Relaxed structures from a DFT study of OH adsorbed on Rh(111) precovered with 9.9 F per nm²

They can include metastable forms and reference structures, such as a clean host or a free molecule. Learned potentials proposed many of the starting structures, and made any amorphous part.

A slab (F10HORh64), relaxed in rev-vdW-DF2 with the first 32 atoms held:
76
Lattice="10.7803 0 0 -5.3901 9.336 0 0 0 22.5" pbc="T T F"
Rh 0 1.556 6
Rh 2.695 1.556 6
Rh 5.39 1.556 6
Rh 8.085 1.556 6
Rh -1.347 3.89 6
Rh 1.347 3.89 6
Rh 4.043 3.89 6
Rh 6.738 3.89 6
Rh -2.695 6.224 6
Rh 0 6.224 6
Rh 2.695 6.224 6
Rh 5.39 6.224 6
Rh -4.043 8.558 6
Rh -1.348 8.558 6
Rh 1.348 8.558 6
Rh 4.043 8.558 6
Rh 1.347 0.778 8.2
Rh 4.043 0.778 8.2
Rh 6.738 0.778 8.2
Rh 9.433 0.778 8.2
Rh 0 3.112 8.2
Rh 2.695 3.112 8.2
Rh 5.39 3.112 8.2
Rh 8.085 3.112 8.2
Rh -1.347 5.446 8.2
Rh 1.347 5.446 8.2
Rh 4.043 5.446 8.2
Rh 6.738 5.446 8.2
Rh -2.695 7.78 8.2
Rh 0 7.78 8.2
Rh 2.695 7.78 8.2
Rh 5.39 7.78 8.2
Rh 0.01 0.004 10.343
Rh -1.343 2.345 10.336
Rh -1.369 6.999 10.347
Rh -0.004 9.331 10.332
Rh 8.101 0.008 10.399
Rh 1.341 2.331 10.392
Rh 4.035 2.305 10.396
Rh 6.745 2.351 10.377
Rh -0.017 4.687 10.392
Rh 2.674 4.67 10.392
Rh 5.383 4.67 10.436
Rh 8.084 4.668 10.402
Rh 1.353 7.02 10.382
Rh 4.048 7.004 10.413
Rh 6.724 7.022 10.412
Rh -2.7 9.334 10.44
Rh 5.404 1.516 12.512
Rh 0.003 1.559 12.493
Rh 8.086 1.573 12.473
Rh 3.986 3.846 12.506
Rh 1.322 3.927 12.518
Rh -2.689 6.228 12.52
Rh -0.018 6.24 12.52
Rh 2.666 6.232 12.545
Rh -1.334 8.515 12.524
Rh 4.016 8.548 12.52
Rh 1.352 8.569 12.517
Rh 2.758 1.531 12.614
Rh -1.293 3.932 12.564
Rh 6.683 3.895 12.628
Rh 5.344 6.148 12.628
Rh -3.998 8.573 12.569
F 9.573 0.836 14.083
F 8.062 3.177 14.097
F -0.373 7.518 14.145
F 5.372 7.714 14.083
F 1.923 0.441 14.226
F 6.286 0.66 14.167
F 3.337 2.935 14.222
F 0.195 3.776 14.218
O 5.856 4.925 14.175
F -2.772 6.206 14.485
F 2.614 6.285 14.456
H 6.639 5.387 14.628

A slab (F10HORh64), relaxed in rev-vdW-DF2 with the first 32 atoms held:
76
Lattice="10.7803 0 0 -5.3901 9.336 0 0 0 22.5" pbc="T T F"
Rh 0 1.556 6
Rh 2.695 1.556 6
Rh 5.39 1.556 6
Rh 8.085 1.556 6
Rh -1.347 3.89 6
Rh 1.347 3.89 6
Rh 4.043 3.89 6
Rh 6.738 3.89 6
Rh -2.695 6.224 6
Rh 0 6.224 6
Rh 2.695 6.224 6
Rh 5.39 6.224 6
Rh -4.043 8.558 6
Rh -1.348 8.558 6
Rh 1.348 8.558 6
Rh 4.043 8.558 6
Rh 1.347 0.778 8.2
Rh 4.043 0.778 8.2
Rh 6.738 0.778 8.2
Rh 9.433 0.778 8.2
Rh 0 3.112 8.2
Rh 2.695 3.112 8.2
Rh 5.39 3.112 8.2
Rh 8.085 3.112 8.2
Rh -1.347 5.446 8.2
Rh 1.347 5.446 8.2
Rh 4.043 5.446 8.2
Rh 6.738 5.446 8.2
Rh -2.695 7.78 8.2
Rh 0 7.78 8.2
Rh 2.695 7.78 8.2
Rh 5.39 7.78 8.2
Rh 2.689 0.002 10.336
Rh 2.684 4.669 10.341
Rh 5.402 4.668 10.34
Rh -1.352 7.004 10.345
Rh 4.037 7.009 10.345
Rh 8.054 0.004 10.42
Rh 1.358 2.338 10.384
Rh 4.046 2.344 10.402
Rh 6.718 2.323 10.412
Rh 9.426 2.329 10.427
Rh -2.7 4.681 10.405
Rh -0.017 4.675 10.42
Rh -4.045 7.006 10.436
Rh 1.34 7 10.418
Rh -0.021 9.33 10.396
Rh 5.385 9.318 10.373
Rh 0.03 1.537 12.502
Rh 2.711 1.6 12.523
Rh 1.358 3.885 12.542
Rh 4.041 3.904 12.515
Rh 6.725 3.907 12.531
Rh -2.738 6.218 12.548
Rh 2.705 6.214 12.51
Rh 5.399 6.229 12.546
Rh 4.04 8.54 12.539
Rh -4.094 8.561 12.543
Rh -1.371 8.554 12.489
Rh 5.331 1.612 12.58
Rh 8.131 1.557 12.571
Rh -1.317 3.827 12.576
Rh 0.048 6.217 12.565
Rh 1.363 8.502 12.567
O 4.028 5.454 13.947
F 1.005 0.697 14.14
F 6.735 0.801 14.059
F -1.382 5.395 14.066
F -2.535 7.869 14.109
F 3.966 1.51 14.217
F 9.017 2.549 14.212
F 0.671 7.388 14.225
F 6.555 3.996 14.442
F 1.451 3.942 14.46
F 3.947 8.421 14.456
H 3.975 5.448 14.927

A slab (F10HORh64), relaxed in rev-vdW-DF2 with the first 32 atoms held:
76
Lattice="10.7803 0 0 -5.3901 9.336 0 0 0 22.5" pbc="T T F"
Rh 0 1.556 6
Rh 2.695 1.556 6
Rh 5.39 1.556 6
Rh 8.085 1.556 6
Rh -1.347 3.89 6
Rh 1.347 3.89 6
Rh 4.043 3.89 6
Rh 6.738 3.89 6
Rh -2.695 6.224 6
Rh 0 6.224 6
Rh 2.695 6.224 6
Rh 5.39 6.224 6
Rh -4.043 8.558 6
Rh -1.348 8.558 6
Rh 1.348 8.558 6
Rh 4.043 8.558 6
Rh 1.347 0.778 8.2
Rh 4.043 0.778 8.2
Rh 6.738 0.778 8.2
Rh 9.433 0.778 8.2
Rh 0 3.112 8.2
Rh 2.695 3.112 8.2
Rh 5.39 3.112 8.2
Rh 8.085 3.112 8.2
Rh -1.347 5.446 8.2
Rh 1.347 5.446 8.2
Rh 4.043 5.446 8.2
Rh 6.738 5.446 8.2
Rh -2.695 7.78 8.2
Rh 0 7.78 8.2
Rh 2.695 7.78 8.2
Rh 5.39 7.78 8.2
Rh 0 0 10.344
Rh 5.394 0.007 10.349
Rh 1.35 2.339 10.342
Rh -1.363 7.005 10.347
Rh 1.357 7.003 10.345
Rh 2.693 0.006 10.437
Rh -1.332 2.329 10.391
Rh 4.045 2.319 10.37
Rh 6.761 2.339 10.414
Rh -2.684 4.655 10.407
Rh -0.012 4.682 10.392
Rh 2.686 4.669 10.382
Rh 5.398 4.667 10.439
Rh -4.047 7.016 10.396
Rh 4.057 7.004 10.418
Rh 2.7 9.333 10.423
Rh 5.392 1.532 12.522
Rh 0.025 1.551 12.49
Rh 1.325 3.927 12.51
Rh 3.995 3.861 12.511
Rh -2.671 6.247 12.523
Rh -0.009 6.24 12.502
Rh 2.679 6.214 12.527
Rh 1.331 8.543 12.511
Rh -4.008 8.564 12.537
Rh -1.352 8.553 12.523
Rh 8.071 1.507 12.555
Rh 2.746 1.559 12.556
Rh -1.282 3.937 12.568
Rh 6.695 3.895 12.618
Rh 5.361 6.153 12.631
Rh 3.994 8.552 12.557
F 1.157 0.89 14.12
F 8.085 3.13 14.079
F 5.404 7.729 14.081
F -0.049 7.776 14.081
F 8.707 0.352 14.212
F 3.12 2.994 14.168
F 0.115 3.878 14.21
O 5.892 4.934 14.178
F 5.508 1.415 14.428
F 2.587 6.266 14.436
F -2.695 6.236 14.49
H 6.667 5.388 14.643

A slab (F10HORh64), relaxed in rev-vdW-DF2 with the first 32 atoms held:
76
Lattice="10.7803 0 0 -5.3901 9.336 0 0 0 22.5" pbc="T T F"
Rh 0 1.556 6
Rh 2.695 1.556 6
Rh 5.39 1.556 6
Rh 8.085 1.556 6
Rh -1.347 3.89 6
Rh 1.347 3.89 6
Rh 4.043 3.89 6
Rh 6.738 3.89 6
Rh -2.695 6.224 6
Rh 0 6.224 6
Rh 2.695 6.224 6
Rh 5.39 6.224 6
Rh -4.043 8.558 6
Rh -1.348 8.558 6
Rh 1.348 8.558 6
Rh 4.043 8.558 6
Rh 1.347 0.778 8.2
Rh 4.043 0.778 8.2
Rh 6.738 0.778 8.2
Rh 9.433 0.778 8.2
Rh 0 3.112 8.2
Rh 2.695 3.112 8.2
Rh 5.39 3.112 8.2
Rh 8.085 3.112 8.2
Rh -1.347 5.446 8.2
Rh 1.347 5.446 8.2
Rh 4.043 5.446 8.2
Rh 6.738 5.446 8.2
Rh -2.695 7.78 8.2
Rh 0 7.78 8.2
Rh 2.695 7.78 8.2
Rh 5.39 7.78 8.2
Rh -1.354 2.347 10.349
Rh 4.04 2.333 10.339
Rh 2.688 4.67 10.336
Rh 2.691 9.331 10.347
Rh 5.394 9.326 10.348
Rh 2.679 0.008 10.376
Rh 5.394 0.012 10.374
Rh 1.34 2.335 10.43
Rh 6.734 2.331 10.415
Rh -0.007 4.661 10.388
Rh 5.372 4.659 10.404
Rh 8.049 4.661 10.414
Rh -1.356 7.001 10.415
Rh 1.343 6.99 10.404
Rh 4.032 6.999 10.427
Rh 6.723 6.972 10.427
Rh 2.664 1.537 12.533
Rh 5.42 1.539 12.543
Rh 8.103 1.547 12.5
Rh 0.002 1.562 12.53
Rh -1.338 3.863 12.53
Rh 1.316 3.865 12.53
Rh 4.009 3.869 12.488
Rh -0.027 6.263 12.544
Rh -4.054 8.58 12.528
Rh -1.345 8.579 12.503
Rh 1.356 8.566 12.524
Rh 4.043 8.58 12.51
Rh 6.739 3.79 12.616
Rh -2.622 6.289 12.609
Rh 2.697 6.259 12.557
Rh 5.311 6.28 12.62
O 6.754 5.462 13.866
F 3.968 0.597 14.104
F 9.456 0.78 14.081
F 2.941 3.204 14.136
F 1.291 5.428 14.072
F -1.372 6.605 14.246
F 6.116 2.658 14.261
F 4.041 6.319 14.269
F -1.461 3.755 14.443
F -4.123 8.505 14.449
F 1.395 8.61 14.434
H 6.794 5.485 14.849
